First-principles data

Within HISS, a thin film exposing the (100) face of Rb₂AuCuTe₂ (about 8 Å thick (on the ordered crystal's own axes), with K for the outermost Rb) is found to have a calculated E_g^dir of 2.403 eV.